compound, symmetry, system, method, "calculated direct gap Eg,dir [eV]"
Al3As2Sb, "Imm2, no. 44", -, DFT-r2SCAN, 1.396
InGaAl2N4, "P-42m, no. 111", -, DFT-HSE06, 3.133
K2Li4BiSb, "Pmm2, no. 25", -, DFT-HSE06, 1.085
AlB4N5, "R3m, no. 160", "+1% biaxial strain in the (0001) plane, other dimensions held", r²SCAN+rVV10, 4.752